First-principles data

Al3BaCu6Eu2 (No. 12), (010) biaxial strain, ε = +2.4% / PET-OMat-S (machine-learned potential) / volume: 21.8 Å³/atom